Calculated properties

When AlGaNdO6Y(1-12) (P-1, triclinic) is calculated with r²SCAN, the surface energy is 1.37 J/m2.
We ran r²SCAN+U on Ca2Mn2NaO12V3 (I4_1/acd, tetragonal) and found that its bulk modulus is 99 GPa.
When Ba2CaCsGe4 (Pmmn, orthorhombic) is calculated with r²SCAN, the net magnetic moment is 0.00 μB/atom.
When F3PbRb (Pnma, orthorhombic) is calculated with HSE06, the net magnetic moment is 0.00 μB/atom.
We ran HSE06 on Cu2MoO4 (Pn-3m, cubic) and found that its formation energy is -1.28 eV/atom.
We ran r²SCAN on B8Hf3Hg2NPbSc3 (P3m1, trigonal) and found that its energy above competing phases is 74 meV/atom, its cohesive energy is 5.88 eV/atom and its states at Fermi level is 0.23 per eV per atom.
We ran r²SCAN on NbO3Sr (C222_1, orthorhombic) and found that its formation energy is -3.00 eV/atom.
We ran r²SCAN on ReB2-type B2W(20-21) (P6_3/mmc, hexagonal) and found that its work function is 4.50 eV.
We ran r²SCAN on Cu8P12Ti7W (Pm, monoclinic) and found that its net magnetic moment is 0.00 μB/atom.
When Al2MgO4 (P3m1, trigonal) is calculated with r²SCAN for the defects, against the other code's G0W0 band edges, the p-type doping limit above G0W0's valence-band top is 3.57 eV and the n-type doping limit below G0W0's conduction-band bottom is 2.76 eV.
When Mo5InB5 (Cmmm) is calculated with r²SCAN, the density is 8.45 g/cm³, the energy above competing phases is 27 meV/atom, the cohesive energy is 6.04 eV/atom and the states at Fermi level is 0.37 per eV per atom.
When CsGa2Te4Y3(001) (P2/m, monoclinic) (a different cut) is calculated with r²SCAN+rVV10, the surface energy is 0.31 J/m2.